Calculations on the dissociation of SiN(C(CH3)(NCH3))(CH3)* into Me-amd* and Si* on the Ru(10-15) surface (Me-amd: N,N'-dimethylacetamidinate) with RPBE//rev-vdW-DF2 yield an intrinsic activation energy of the surface step, from the adsorbed reactant of 0.62 eV.
Calculations on the decomposition step of surface-bound cyclic C(CHCH2)CHCHCHCH to cyclic C(CHCH)CHCHCHCH plus adsorbed H on Mo(110) with RPBE//rev-vdW-DF2 yield an intrinsic activation energy of the surface step, from the adsorbed reactant of 0.76 eV.